DFT results

DFT (r2SCAN) run on La2WN3 (C2/m) finished: heat of formation = -1.30 eV/atom
r2SCAN+rVV10 run on Bi4O4Se3 (P4/mmm) finished: heat of formation = -0.98 eV/atom
r2SCAN+rVV10 run on SrGe2(10-11) (P-3m1) finished: work function Φ = 3.45 eV
DFT (r2SCAN) run on V6CoIr (Pm-3) finished: magnetic moment per atom = 0.00 μ_B/atom
DFT (r2SCAN) run on Nowotny phase Nb5Si3N(10-10) finished: work function Φ = 4.74 eV
DFT-PBEsol run on ScHf3S6 (C2/m) finished: modulus of rigidity = 52 GPa, elastic modulus (E) = 128 GPa
DFT (r2SCAN) run on LaIn3(110) (Pm-3m) finished: work function Φ = 3.73 eV
DFT (r2SCAN) run on cubic BaTiO3(210) (Pm-3m) finished: surface energy σ = 1.09 J/m^2
DFT (r2SCAN) run on MnCo2Ga8 (Cmmm) finished: elongation of the crystal's equilibrium form = 1.128, particle flatness (Wulff model) = 1.01, dominant facet family's share of the equilibrium crystal shape (ECS) area = 23 %, weighted surface energy γ̄ (Wulff shape) = 1.16 J/m^2, formation energy ΔE_f for a 5 nm crystallite = 0.000 eV/atom, sphericity of the Wulff shape = 0.95
r2SCAN+rVV10 run on Ba2Hg5Sn3 (Ibam) finished: elongation of the crystal's equilibrium form = 1.01, particle flatness (Wulff model) = 1.07, weighted surface energy γ̄ (Wulff shape) = 0.656 J/m^2, formation energy ΔE_f for a 5 nm crystallite = -0.329 eV/atom, sphericity of the Wulff shape = 0.95
hybrid DFT (HSE06) run on ZrSn4O10 (P-1) finished: theoretical bandgap = 3.69 eV
r2SCAN+rVV10 run on β-NaFeO2-type ZnGeN2(010), against: GaN finished: semilocal IP = 6.33 eV, CBM depth below vacuum (semi-local functional) = 4.03 eV